{"compound": "Föppl-structure Li2O2", "method": "DD-r2SCANH", "difference between the lowest direct and fundamental band gaps (E_dir − E_g) in DD-r2SCANH [eV]": 0.00}